Calculated properties

Crystal & Space group & Functional & Enthalpy of formation [eV atom⁻¹] \\
\hline
Nb3Mo2Ru & Cmmm & PET-OMAD-S (machine-learned potential) & -0.19 \\